At the r2SCAN+rVV10 level, the 119Sn Mössbauer spectrum of Pd₄SnTe₅ (No. 12) shows a Sn Mössbauer isomer shift with respect to CaSnO₃ or SnO₂ of 2.21 mm/s, a QS(Sn) of 0.80 mm/s, an electric field gradient (EFG) V_zz at tin nuclei of -9.00 ×10²¹ V/m² and an electric field gradient asymmetry η at the tin nucleus of 0.64.

At the r2SCAN+rVV10 level, the 119Sn Mössbauer spectrum of SnAsSe3 (P63mc) shows a Sn Mössbauer isomer shift with respect to CaSnO₃ or SnO₂ of 2.59 mm/s, a QS(Sn) of 0.04 mm/s, an electric field gradient (EFG) V_zz at tin nuclei of -0.48 ×10²¹ V/m² and an electric field gradient asymmetry η at the tin nucleus of 0.00.

At the r2SCAN+rVV10 level, the 119Sn Mössbauer spectrum of K₂PbSnCl₆ (No. 146) shows a Sn Mössbauer isomer shift with respect to CaSnO₃ or SnO₂ of 4.11 mm/s, a QS(Sn) of 0.39 mm/s, an electric field gradient (EFG) V_zz at tin nuclei of -4.75 ×10²¹ V/m² and an electric field gradient asymmetry η at the tin nucleus of 0.00.

According to r²SCAN, the 119Sn Mössbauer spectrum of Au₃Sn₂Si (No. 15) has a Sn Mössbauer isomer shift with respect to CaSnO₃ or SnO₂ of 2.35 mm/s, a QS(Sn) of 1.01 mm/s, an electric field gradient (EFG) V_zz at tin nuclei of -12.1 ×10²¹ V/m² and an electric field gradient asymmetry η at the tin nucleus of 0.19.

According to r²SCAN, the 119Sn Mössbauer spectrum of Cu₂SnGeAs₄ (No. 82) has a Sn Mössbauer isomer shift with respect to CaSnO₃ or SnO₂ of 2.02 mm/s, a QS(Sn) of 0.06 mm/s, an electric field gradient (EFG) V_zz at tin nuclei of -0.66 ×10²¹ V/m² and an electric field gradient asymmetry η at the tin nucleus of 0.00.

At the r2SCAN+rVV10 level, the 119Sn Mössbauer spectrum of Cs₃Sn₂I₅Cl₂ (No. 139) shows a Sn Mössbauer isomer shift with respect to CaSnO₃ or SnO₂ of 3.89 mm/s, a QS(Sn) of 0.01 mm/s, an electric field gradient (EFG) V_zz at tin nuclei of -0.169 ×10²¹ V/m² and an electric field gradient asymmetry η at the tin nucleus of 0.00.

According to r²SCAN, the 119Sn Mössbauer spectrum of V₂Pd₈Sn (No. 12) has a Sn Mössbauer isomer shift with respect to CaSnO₃ or SnO₂ of 1.55 mm/s, a QS(Sn) of 0.62 mm/s, an electric field gradient (EFG) V_zz at tin nuclei of -7.44 ×10²¹ V/m² and an electric field gradient asymmetry η at the tin nucleus of 0.27.

At the r²SCAN level, the 119Sn Mössbauer spectrum of SrCaGa₂Sn₂ (No. 194) shows a Sn Mössbauer isomer shift with respect to CaSnO₃ or SnO₂ of 1.92 mm/s, a QS(Sn) of 0.81 mm/s, an electric field gradient (EFG) V_zz at tin nuclei of -9.79 ×10²¹ V/m² and an electric field gradient asymmetry η at the tin nucleus of 0.00.